DFT results

PBEsol predicts that Ta2GaC MAX phase [P63/mmc, no. 194] has a density of states within about 0.4 eV of the Fermi level of 0.346 states/eV per atom.